Simulation summary

* La3Ir2Cu2Si4 (space group Immm): r²SCAN resistivity–mean free path product along the worst axis 20.1 ×10⁻¹⁶ Ω m²